Rb2Na2MgZn3As4 (Fmm2, no. 42), at 4.5 GPa by r2SCAN meta-GGA (remark: without LO-TO splitting) => top optical phonon 324 cm⁻¹
Mg5InZn (P4/mmm, no. 123) by DFT (PBEsol) (remark: without LO-TO splitting) => top optical phonon 252 cm⁻¹
Zr2TaRu6Al3 (Cmmm, no. 65) by PET-OMAD-S (machine-learned potential) (remark: without LO-TO splitting) => top optical phonon 365 cm⁻¹
ScRhTe (F-43m, no. 216), +1.5% biaxial strain in the (001) plane by r2SCAN meta-GGA (remark: without LO-TO splitting) => top optical phonon 229 cm⁻¹
Ga4PSb3 (Cm, no. 8), -2.4% biaxial strain in the (001) plane, other dimensions held by CHGNet 0.3.0 (machine-learned potential) (remark: without LO-TO splitting) => top optical phonon 283 cm⁻¹
LaCuOTe (P4/nmm, no. 129), on the lattice of AcCuOTe by SevenNet-0 (machine-learned potential) (remark: without LO-TO splitting) => top optical phonon 389 cm⁻¹
Ni3In (Pm-3m, no. 221) by MACE-MPA-0 (machine-learned potential) (remark: without LO-TO splitting) => top optical phonon 231 cm⁻¹
HfZrSi (Ima2, no. 46) by HSE06 hybrid DFT (remark: without LO-TO splitting) => top optical phonon 344 cm⁻¹